Calculated properties

With SevenNet-0+D3(BJ) (machine-learned potential), we obtain for CaPbF4 (space group P4/nmm) a lowest zone-centre optic mode frequency (negative when imaginary) of -104.1 cm-1.